D022 TaPd$_{3}$ (I4/mmm, no. 139)
functional: r2SCAN+rVV10
density of states within about 0.4 eV of the Fermi energy: 0.366 states/eV per atom

La2Pd3InSn4 (P-4m2), neutral In interstitial, 30-atom cell
functional: WC
density of states within about 0.4 eV of the Fermi energy: 0.422 states/eV per atom

K2NiF4-type dicalcium silicate, (001) slab, slab thickness = 5.8 Å
functional: DFT-r2SCAN
specific surface energy: 0.90 J/m²

RhGe (Pnma), (001) surface, 12.9 Å film
functional: DFT (LDA)
remark: doubtful: it includes the strain energy of another functional's geometry
specific surface energy: 1.91 J/m²

SrO$_{4}$Cl$_{2}$, neutral V$_{Sr}$ defect in a sheet, 28 atoms/cell
functional: DFT (LDA)
net spin magnetization integrated over the cell: 2 μ_B
maximum atom-resolved spin moment: 0.057 μ_B

LiH$_{3}$NI (P2$_{1}$, no. 4), neutral V$_{H}$ defect (site 1 of 3), pure-element reservoirs, 24-atom supercell
functional: DFT (LDA)
remark: doubtful: it includes the strain energy of another functional's geometry
defect formation energy: 3.08 eV

AgSnZnMnSe4 (C2)
functional: DFT-HSE06
density of states within about 0.4 eV of the Fermi energy: 0.132 states/eV per atom
spin polarization P close to the Fermi level: -75.29 %
maximum atom-resolved spin moment: 4.500 μ_B

VCoPtPd (I$\bar{4}$m2, no. 119), (100) slab, slab thickness = 9.3 Å
functional: optB86b-vdW
net magnetization: 0.21 Bohr magnetons per atom

Li$_{2}$RaSnSe$_{4}$ (I$\bar{4}$2m, no. 121), (100) slab, slab thickness = 7.1 Å
functional: DFT-HSE06
calculated minimum vertical band gap: 3.014 eV

NiAg$_{2}$CuO$_{4}$ (P2/m, no. 10), neutral Cu$_{i}$ defect, pure-element reservoirs, 32-atom supercell
functional: DFT-r2SCAN
defect formation energy: 0.97 eV

Fe4Pt3Pd (P4/mmm), neutral H interstitial, 32-atom cell, from the pure elements
functional: DFT-PBEsol
defect formation energy: -0.04 eV

TaNb$_{2}$MoAs$_{4}$ (P1, no. 1)
functional: optPBE-vdW
volume per atom: 17.6 Å³ per atom

perovskite YTiO$_{3}$ (Pnma, no. 62), Mo$_{Ti}$ defect, on 1 of 8 sublattice sites
functional: DFT-r2SCAN
unit-cell edge length a: 5.732 Å
b-axis lattice constant: 7.620 Å
c lattice constant: 5.313 Å
avg. dopant–NN distance (6 neighbors): 2.093 Å
relative change in volume per atom: 0.851 %

Hf$_{2}$Mo$_{3}$Ge$_{4}$ (P2$_{1}$/c, no. 14), Ga$_{Ge}$ defect (next to 1 Ge, 3 Hf and 5 Mo), on 1 of 16 sublattice sites
functional: PET-MAD-S 1.6 (machine-learned potential)
ΔE$_{sub}$: 0.03 eV

Ag$_{2}$ZnGeSe$_{4}$ (I$\bar{4}$, no. 82), Sn$_{Ge}$ defect, on 1 of 5 sublattice sites
functional: DFT-r2SCAN
unit-cell edge length a: 6.018 Å
c lattice constant: 11.10 Å
avg. dopant–NN distance (4 neighbors): 2.553 Å
relative change in volume per atom: 1.222 %

LaAg$_{3}$Al (I4mm, no. 107)
functional: DFT (LDA)
density of states within about 0.2 eV of the Fermi energy: 0.786 states/eV per atom